- rhombohedral AgRhSe2 (R-3m): PBEsol+DMFT largest long-lived d-shell local moment in the paramagnetic state 0.000 μB, largest instantaneous d-shell moment m_inst 1.169 μB, quasiparticle mass enhancement 1/Z 1.038
- rhombohedral LaBr2 (R3m), (0001) biaxial strain, ε = +2.4%: optB88-vdW (remark: doubtful: the average over energy may be far from the value at the Fermi level itself, and can even change the other way) electronic DOS in a window of about ±0.2 eV centered on the Fermi energy 1.586 states/eV per atom